Q: What does DFT (r2SCAN) give for an extra Y atom in amorphous TiSi (relaxed from the largest voids, mean over sites) (remark: a learned potential made the glass)?
A: The Bader charge of Y at the transition state of the easiest hop is 1.37 e, the Bader atomic volume of Y at the saddle point of the lowest-barrier jump is 15.2 Å^3, the Y magnetic moment at the saddle point of the easiest hop is 0 μB and the NN distance of Y (saddle point, lowest-barrier hop) is 2.66 angstrom.

Q: What does DFT (r2SCAN) give for yttrium interstitial in amorphous SiOCN with 11% hydrogen (charge state +1, averaged over the lowest-energy site in each cell) (remark: the glass is a bond-switching model)?
A: The Bader charge of Y is 2.24 e and the spin moment of the whole cell (N↑ − N↓) is 0.0 μB.